Computed values

Within GGA-PBE, Sn2SiGe3 in P3m1 is found to have a density of states within about 0.2 eV of the Fermi level of 0.064 states/eV per atom.

Within MACE-MPA-0 (machine-learned potential), Ti2BiAlO6 in P4/mmm (at 10 gigapascals) is found to have a volume of 11.6 Å³ per atom.

Within DFT-LDA, GaAl2AsSb2 in P3m1 ((0001)-plane biaxial strain: -2.25%) is found to have a calculated band gap of 0.39 eV.

Within MACE-MPA-0 (machine-learned potential), CdZnIn4O8 in F-43m is found to have a bulk modulus of 130 GPa.

Within PET-OMat-S (machine-learned potential), CsCrP2Se7 in C2 (at 1.5 gigapascals) is found to have a volume of 28.3 Å³ per atom.

beta-LiPb in Pm-3m was studied in GGA-PBEsol, where its lattice constant a equals 3.510 Å, its density equals 8.221 g/cm³ and its mean distance to the nearest neighbour equals 3.040 Å. Measurements on it find a = 3.529 Å (β, CsCl type, high-temperature form).

W2TeO9 in Cmmm (-2.4% uniaxial strain along [100]) was studied in GGA-PBE (remark: doubtful), where its mean electron mass equals 0.26 electron masses.

tetragonal rutile stannic oxide (uniaxially strained by +1.5% along [001]) was studied in PBE0@PBE, where its calculated band gap equals 3.37 eV. Measurements on unstrained SnO2 (rutile, P42/mnm) find a band gap of 3.6 eV (direct, low temperature).

cobalt ferrite in Fd-3m ((001)-plane biaxial strain: -2%) was studied in PET-OMat-S (machine-learned potential), where its energy relative to the unstrained cell equals 5.313 meV/atom and its mean in-plane stress, positive in tension equals -3.928 GPa.

Within GGA-PBE, TiNbPt4Al2 in P4/mmm is found to have an energy of formation of -0.78 eV per atom.

CdCoAs2O7 in C2/c was studied in PBE+U, where its lattice constant a equals 14.10 Å, its lattice constant b equals 5.330 Å, its lattice constant c equals 9.285 Å and its β of the conventional cell equals 99.10 °.

stannous oxide in Pmn21 ((010)-plane biaxial strain: -3%) was studied in LAK, where its mean electron mass equals 0.32 electron masses.